First-principles data

optB88-vdW predicts that tellurium on the phosphorus site (Te_P) in MgP2H10O10 (space group P-1, no. 2) (site fraction 1/4) (remark: doubtful: it includes the strain energy of another functional's geometry) has a ΔE_sub of 5.27 eV.
DFT-r2SCAN predicts that the (010) face of Sc2InN3 (space group Pmmn, no. 59) (9.1-Å-thick slab) has a surface energy σ of 1.18 J/m2.